Simulation summary

rev-vdW-DF2//r2SCAN+rVV10 predicts that the ligand transfer F* + AlCl3 → Cl* + AlFCl2, which hands Cl to a top Hf atom (originally bonded to 5 F and 3 O) on surface-fluorinated monoclinic HfO2(-111) (F coverage: 18.3 atoms/nm²) (1.31 nm² cell) (remark: not checked against measurements; the starting site has a lower form; the surface is metastable, as it has a lower form) has a most strongly bound state energy found, relative to the isolated reactants of -1.40 eV.